We ran r²SCAN+SOC on electrons in the conduction band of trigonal La₂GeI₂ in P-3m1, no. 164 (remark: The undoped crystal's own electrons and holes change the coefficient by 10 μV/K or more up to 10¹⁹ per cm³ at 600 K and up to 10²⁰ at 900 K, and the second set's often at heavier doping and lower temperature too. Those values hang on the gap, and on giving electrons and holes the same relaxation time. r2SCAN usually makes a gap too narrow. HSE06 gives these bands a gap of 0.55 eV) and found that its absolute Seebeck coefficient S(T = 900 K) at doping level N = 1e+18 cm⁻³ is -219 μV/K, its absolute Seebeck coefficient S(T = 900 K) at doping level N = 1e+19 cm⁻³ is -261 μV/K, its absolute Seebeck coefficient S(T = 900 K) at doping level N = 1e+20 cm⁻³ is -264 μV/K and its absolute Seebeck coefficient S(T = 900 K) at doping level N = 1e+21 cm⁻³ is -99 μV/K. We ran r²SCAN+SOC on holes in monoclinic LaBi₃S₆ in P2₁/m, no. 11 (remark: The undoped crystal's own electrons and holes change the coefficient by 10 μV/K or more up to 10¹⁸ per cm³ at 900 K, and the second set's often at heavier doping and lower temperature too. Those values hang on the gap, and on giving electrons and holes the same relaxation time. r2SCAN usually makes a gap too narrow. HSE06 gives these bands a gap of 1.32 eV) and found that its absolute Seebeck coefficient S(T = 900 K) at doping level N = 1e+18 cm⁻³ is 417 μV/K, its absolute Seebeck coefficient S(T = 900 K) at doping level N = 1e+19 cm⁻³ is 513 μV/K, its absolute Seebeck coefficient S(T = 900 K) at doping level N = 1e+20 cm⁻³ is 321 μV/K and its absolute Seebeck coefficient S(T = 900 K) at doping level N = 1e+21 cm⁻³ is 130 μV/K. We ran r²SCAN+SOC on holes in GaSnSbO6 in P-31c (remark: The holes are so heavy that they may hop rather than move in bands, which the calculation assumes) and found that its absolute Seebeck coefficient S(T = 900 K) at doping level N = 1e+18 cm⁻³ is 940 μV/K, its absolute Seebeck coefficient S(T = 900 K) at doping level N = 1e+19 cm⁻³ is 742 μV/K, its absolute Seebeck coefficient S(T = 900 K) at doping level N = 1e+20 cm⁻³ is 543 μV/K and its absolute Seebeck coefficient S(T = 900 K) at doping level N = 1e+21 cm⁻³ is 344 μV/K. When holes in distorted antiperovskite Ca₃AsN is calculated with r²SCAN+SOC, the absolute Seebeck coefficient S(T = 900 K) at doping level N = 1e+18 cm⁻³ is 636 μV/K, the absolute Seebeck coefficient S(T = 900 K) at doping level N = 1e+19 cm⁻³ is 441 μV/K, the absolute Seebeck coefficient S(T = 900 K) at doping level N = 1e+20 cm⁻³ is 253 μV/K and the absolute Seebeck coefficient S(T = 900 K) at doping level N = 1e+21 cm⁻³ is 101 μV/K. When electrons in the conduction band of trigonal ordered ZnTe₀.₅Se₀.₅ in P3m1, no. 156 is calculated with HSE06+SOC, the absolute Seebeck coefficient S(T = 900 K) at doping level N = 1e+18 cm⁻³ is -396 μV/K, the absolute Seebeck coefficient S(T = 900 K) at doping level N = 1e+19 cm⁻³ is -208 μV/K and the absolute Seebeck coefficient S(T = 900 K) at doping level N = 1e+20 cm⁻³ is -74 μV/K. We ran HSE06+SOC on electrons in the conduction band of triclinic BiZn₂VO₆ in P-1, no. 2 and found that its absolute Seebeck coefficient S(T = 900 K) at doping level N = 1e+18 cm⁻³ is -811 μV/K, its absolute Seebeck coefficient S(T = 900 K) at doping level N = 1e+19 cm⁻³ is -612 μV/K, its absolute Seebeck coefficient S(T = 900 K) at doping level N = 1e+20 cm⁻³ is -414 μV/K and its absolute Seebeck coefficient S(T = 900 K) at doping level N = 1e+21 cm⁻³ is -214 μV/K. When holes in cubic Ca₆HfO₈ in Fm-3m, no. 225 is calculated with r²SCAN+SOC, the absolute Seebeck coefficient S(T = 900 K) at doping level N = 1e+18 cm⁻³ is 872 μV/K, the absolute Seebeck coefficient S(T = 900 K) at doping level N = 1e+19 cm⁻³ is 674 μV/K, the absolute Seebeck coefficient S(T = 900 K) at doping level N = 1e+20 cm⁻³ is 475 μV/K and the absolute Seebeck coefficient S(T = 900 K) at doping level N = 1e+21 cm⁻³ is 278 μV/K. When electrons in the conduction band of α-magnesium orthosilicate is calculated with r²SCAN+SOC, the absolute Seebeck coefficient S(T = 900 K) at doping level N = 1e+18 cm⁻³ is -528 μV/K, the absolute Seebeck coefficient S(T = 900 K) at doping level N = 1e+19 cm⁻³ is -332 μV/K and the absolute Seebeck coefficient S(T = 900 K) at doping level N = 1e+20 cm⁻³ is -152 μV/K. When holes in NaCl-type praseodymium phosphide is calculated with hybrid DFT (HSE06), the absolute Seebeck coefficient S(T = 900 K) at doping level N = 1e+18 cm⁻³ is -8 μV/K, the absolute Seebeck coefficient S(T = 900 K) at doping level N = 1e+19 cm⁻³ is -7 μV/K, the absolute Seebeck coefficient S(T = 900 K) at doping level N = 1e+20 cm⁻³ is 3 μV/K and the absolute Seebeck coefficient S(T = 900 K) at doping level N = 1e+21 cm⁻³ is 61 μV/K. When electrons in the conduction band of tetragonal BaMgO₂ in P4/nmm, no. 129 is calculated with r²SCAN+SOC, the absolute Seebeck coefficient S(T = 900 K) at doping level N = 1e+18 cm⁻³ is -566 μV/K, the absolute Seebeck coefficient S(T = 900 K) at doping level N = 1e+19 cm⁻³ is -369 μV/K and the absolute Seebeck coefficient S(T = 900 K) at doping level N = 1e+20 cm⁻³ is -183 μV/K. We ran HSE06+SOC on holes in monoclinic SrCuSbTe₃ in P2₁/m, no. 11 and found that its absolute Seebeck coefficient S(T = 900 K) at doping level N = 1e+18 cm⁻³ is 218 μV/K, its absolute Seebeck coefficient S(T = 900 K) at doping level N = 1e+19 cm⁻³ is 459 μV/K, its absolute Seebeck coefficient S(T = 900 K) at doping level N = 1e+20 cm⁻³ is 269 μV/K and its absolute Seebeck coefficient S(T = 900 K) at doping level N = 1e+21 cm⁻³ is 76 μV/K. When holes in antiperovskite copper palladium nitride is calculated with r²SCAN+SOC (remark: The undoped crystal's own electrons and holes change the coefficient by 10 μV/K or more up to 10²⁰ per cm³ at 300 K, up to 10²¹ at 600 K and up to 10²¹ at 900 K, and the second set's often at heavier doping and lower temperature too. Those values, of which some even have their sign reversed, hang on the overlap, and on giving electrons and holes the same relaxation time. r2SCAN can close a real gap. HSE06 gives these bands no gap), the absolute Seebeck coefficient S(T = 900 K) at doping level N = 1e+18 cm⁻³ is -20 μV/K, the absolute Seebeck coefficient S(T = 900 K) at doping level N = 1e+19 cm⁻³ is -19 μV/K, the absolute Seebeck coefficient S(T = 900 K) at doping level N = 1e+20 cm⁻³ is -9 μV/K and the absolute Seebeck coefficient S(T = 900 K) at doping level N = 1e+21 cm⁻³ is 41 μV/K. We ran HSE06+SOC on electrons in Ca4BiSbO in I4mm and found that its absolute Seebeck coefficient S(T = 900 K) at doping level N = 1e+18 cm⁻³ is -504 μV/K, its absolute Seebeck coefficient S(T = 900 K) at doping level N = 1e+19 cm⁻³ is -312 μV/K and its absolute Seebeck coefficient S(T = 900 K) at doping level N = 1e+20 cm⁻³ is -151 μV/K. When electrons in the conduction band of kesterite-type Ag₂ZnGeS₄ is calculated with HSE06+SOC, the absolute Seebeck coefficient S(T = 900 K) at doping level N = 1e+18 cm⁻³ is -438 μV/K, the absolute Seebeck coefficient S(T = 900 K) at doping level N = 1e+19 cm⁻³ is -246 μV/K and the absolute Seebeck coefficient S(T = 900 K) at doping level N = 1e+20 cm⁻³ is -95 μV/K. We ran r²SCAN+SOC on holes in orthorhombic phosphorus oxynitride (PON) in I2₁2₁2₁, no. 24 and found that its absolute Seebeck coefficient S(T = 900 K) at doping level N = 1e+18 cm⁻³ is 751 μV/K, its absolute Seebeck coefficient S(T = 900 K) at doping level N = 1e+19 cm⁻³ is 553 μV/K, its absolute Seebeck coefficient S(T = 900 K) at doping level N = 1e+20 cm⁻³ is 356 μV/K and its absolute Seebeck coefficient S(T = 900 K) at doping level N = 1e+21 cm⁻³ is 176 μV/K. We ran HSE06+SOC on holes in trigonal Sr₂H₃I in P-3m1, no. 164 and found that its absolute Seebeck coefficient S(T = 900 K) at doping level N = 1e+18 cm⁻³ is 575 μV/K, its absolute Seebeck coefficient S(T = 900 K) at doping level N = 1e+19 cm⁻³ is 377 μV/K and its absolute Seebeck coefficient S(T = 900 K) at doping level N = 1e+20 cm⁻³ is 185 μV/K. We ran r²SCAN+SOC on electrons in SrGaPO in P63mc and found that its absolute Seebeck coefficient S(T = 900 K) at doping level N = 1e+18 cm⁻³ is -684 μV/K, its absolute Seebeck coefficient S(T = 900 K) at doping level N = 1e+19 cm⁻³ is -486 μV/K, its absolute Seebeck coefficient S(T = 900 K) at doping level N = 1e+20 cm⁻³ is -291 μV/K and its absolute Seebeck coefficient S(T = 900 K) at doping level N = 1e+21 cm⁻³ is -117 μV/K. We ran HSE06+SOC on holes in BaMo3O10 in P21/c (remark: The holes are so heavy that they may hop rather than move in bands, which the calculation assumes) and found that its absolute Seebeck coefficient S(T = 900 K) at doping level N = 1e+18 cm⁻³ is 854 μV/K, its absolute Seebeck coefficient S(T = 900 K) at doping level N = 1e+19 cm⁻³ is 655 μV/K, its absolute Seebeck coefficient S(T = 900 K) at doping level N = 1e+20 cm⁻³ is 457 μV/K and its absolute Seebeck coefficient S(T = 900 K) at doping level N = 1e+21 cm⁻³ is 258 μV/K. When electrons in the conduction band of tetragonal Zr₂Ni₂GaBi in I-42d, no. 122 is calculated with HSE06+SOC, the absolute Seebeck coefficient S(T = 900 K) at doping level N = 1e+18 cm⁻³ is -207 μV/K, the absolute Seebeck coefficient S(T = 900 K) at doping level N = 1e+19 cm⁻³ is -353 μV/K, the absolute Seebeck coefficient S(T = 900 K) at doping level N = 1e+20 cm⁻³ is -277 μV/K and the absolute Seebeck coefficient S(T = 900 K) at doping level N = 1e+21 cm⁻³ is -110 μV/K. When holes in Pd2In2O7 in Fd-3m is calculated with r²SCAN+SOC, the absolute Seebeck coefficient S(T = 900 K) at doping level N = 1e+18 cm⁻³ is 854 μV/K, the absolute Seebeck coefficient S(T = 900 K) at doping level N = 1e+19 cm⁻³ is 655 μV/K, the absolute Seebeck coefficient S(T = 900 K) at doping level N = 1e+20 cm⁻³ is 458 μV/K and the absolute Seebeck coefficient S(T = 900 K) at doping level N = 1e+21 cm⁻³ is 264 μV/K. When electrons in the conduction band of antiperovskite potassium auride oxide is calculated with r²SCAN+SOC (remark: The undoped crystal's own electrons and holes change the coefficient by 10 μV/K or more up to 10¹⁸ per cm³ at 600 K and up to 10¹⁹ at 900 K, and the second set's often at heavier doping and lower temperature too. Those values hang on the gap, and on giving electrons and holes the same relaxation time. r2SCAN usually makes a gap too narrow. HSE06 gives these bands a gap of 1.39 eV), the absolute Seebeck coefficient S(T = 900 K) at doping level N = 1e+18 cm⁻³ is -258 μV/K, the absolute Seebeck coefficient S(T = 900 K) at doping level N = 1e+19 cm⁻³ is -309 μV/K, the absolute Seebeck coefficient S(T = 900 K) at doping level N = 1e+20 cm⁻³ is -240 μV/K and the absolute Seebeck coefficient S(T = 900 K) at doping level N = 1e+21 cm⁻³ is -92 μV/K. When holes in tetragonal ordered Ba₀.₈Sr₀.₂F₂ in I4/m, no. 87 is calculated with HSE06+SOC (remark: The holes are so heavy that they may hop rather than move in bands, which the calculation assumes), the absolute Seebeck coefficient S(T = 900 K) at doping level N = 1e+18 cm⁻³ is 928 μV/K, the absolute Seebeck coefficient S(T = 900 K) at doping level N = 1e+19 cm⁻³ is 730 μV/K, the absolute Seebeck coefficient S(T = 900 K) at doping level N = 1e+20 cm⁻³ is 531 μV/K and the absolute Seebeck coefficient S(T = 900 K) at doping level N = 1e+21 cm⁻³ is 333 μV/K. When electrons in YNbO4 in P2/c is calculated with HSE06+SOC, the absolute Seebeck coefficient S(T = 900 K) at doping level N = 1e+18 cm⁻³ is -785 μV/K, the absolute Seebeck coefficient S(T = 900 K) at doping level N = 1e+19 cm⁻³ is -586 μV/K, the absolute Seebeck coefficient S(T = 900 K) at doping level N = 1e+20 cm⁻³ is -389 μV/K and the absolute Seebeck coefficient S(T = 900 K) at doping level N = 1e+21 cm⁻³ is -197 μV/K. We ran HSE06+SOC on electrons in LaSbF8 in P21/m and found that its absolute Seebeck coefficient S(T = 900 K) at doping level N = 1e+18 cm⁻³ is -632 μV/K, its absolute Seebeck coefficient S(T = 900 K) at doping level N = 1e+19 cm⁻³ is -435 μV/K, its absolute Seebeck coefficient S(T = 900 K) at doping level N = 1e+20 cm⁻³ is -242 μV/K and its absolute Seebeck coefficient S(T = 900 K) at doping level N = 1e+21 cm⁻³ is -77 μV/K.